Calculated properties

We ran PET-MAD-S 1.6 (machine-learned potential) on Na3Cl2I (P-3m1, trigonal) (remark: without LO-TO splitting) and found that its highest optical phonon frequency at Γ is 214 cm-1.